First-principles data

| Compound | System | Theory | Remark | IAO partial charge on Si in the ground state [e] |
|---|---|---|---|---|
| SiO2 on Si(110) | Si atom (bonded to 1 H at 1.49 Å and 3 Si at 2.35 to 2.38 Å; 4.2 Å from the defect's centre; 0.9 Å into the Si from the interface) at interstitial H (charge +1; 0.1 Å into the amorphous SiO2 from the interface) in a stack | HSE06 hybrid DFT | one small model of the interface; atoms move off their sites | 0.03 |
| SiO2 on the basal planes of 4H-SiC | Si atom (bonded to 4 C at 1.74 to 1.90 Å; 2.8 Å from the defect's centre; 3.7 Å into the 4H-SiC from the interface at the Si face (0001) of 4H-SiC) at a Si vacancy (charge +1; spin moment 1 μB; 5.8 Å into the 4H-SiC from the interface at the Si face (0001) of 4H-SiC) in a stack | HSE06 hybrid DFT | one small model of the interface; atoms move off their sites | 1.06 |